First-principles data

| Compound | Case | Functional | Remark | on-site force constant of Sn along the softest direction [eV/Å²] | on-site force constant of Sn along the intermediate principal axis [eV/Å²] | on-site spring constant k_max of tin in the direction of greatest stiffness [eV/Å²] |
|---|---|---|---|---|---|---|
| β-silicon carbide | Sn_C defect, +3 charge state with 3 unpaired e⁻ | HSE06 | its small supercell probably lowers the symmetry; from a small supercell, whose images affect the defect strongly | 17.6 | 17.6 | 17.7 |